Q: What does r2SCAN on HSE06 geometries give for a Ca_{Zr} center in baddeleyite (ZrO2) (charge -1, spin 1/2, about C1 symmetry, nucleus: Zr with 7 O at 2.04 to 2.24 Å, 2.12 Å from the atom with the most spin) (remark: this charge is never the stable one)?
A: The C_Q(⁹¹Zr) is -10.7 MHz and the spin density integrated over the atom's Voronoi cell is -0.017 electrons.